Calculated properties

dangling bond on a Si atom with two Si-Ge bonds and one Si-O bond near the interface of a HfO2/SiO2 gate stack on Si0.75Ge0.25(001) pseudomorphically strained to Si, 0.4 Å into the Si0.75Ge0.25 from interface 4, the lower (001) face of Si0.75Ge0.25 against SiO2, total charge 0, reaction: Si• + H2 → Si-H + H by LC-ωPBE (remark: one path at one site in one model; the released atom ends up bonded, not free; the same calculation in HSE06 missed its lab check) → forward reaction barrier 0.97 eV
three-Ga-backed N dangling-bond trap near the SiO2-on-GaN(1-100) interface, 0.8 Å into the GaN from interface 1, total charge 0, reaction: N• + H2 → N-H + H by RPBE (remark: one path at one site in one model; not checked against measurements) → forward reaction barrier 0.02 eV
Si dangling-bond defect of the Si_2O≡Si type near the interface of SiO2 on Si(001), 1.2 Å into the Si from interface 1, total charge 0, reaction: Si• + HF → Si-F + H by r²SCAN+rVV10 (remark: one path at one site in one model; the released atom ends up bonded, not free; more than one step, with one saddle converged; not checked against measurements) → forward reaction barrier 0.86 eV, activation energy for the reverse reaction, Ea,r 1.90 eV
near-interface N dangling bond back-bonded to two Si for Si3N4 on polar Al0.25Ga0.75N faces, 5.5 Å into the amorphous Si3N4 from interface 1, the metal face, (0001), of Al0.25Ga0.75N against Si3N4, total charge 0, reaction: N• + H2 → N-H + H by r2SCAN meta-GGA (remark: one path at one site in one model; the released atom ends up bonded, not free; the start is hardly a minimum; not checked against measurements) → forward reaction barrier 0.03 eV, EFS − EIS -1.05 eV